Q: What does r2SCAN give for Mg<sub>6</sub>SeTe<sub>5</sub> (space group #65) (remark: doubtful)?
A: The hole mass (harmonic mean over directions) is 0.366 m_e.